Simulation summary

Within SevenNet-l3i5 (machine-learned potential), tetragonal barium indate (Ba2In2O5) [I-42m, no. 121] is found to have an incompressibility of 86 GPa.
cubic K2MgZnF6 [Fm-3m, no. 225] was studied in DFT (PBEsol), where its incompressibility equals 77 GPa.
NiNb2O6 [C2/m] was studied in PET-OMat-S (machine-learned potential), where its incompressibility equals 106 GPa.
Within DFT (PBEsol), LiHg2TlSe4 [I-42m] is found to have an incompressibility of 38 GPa.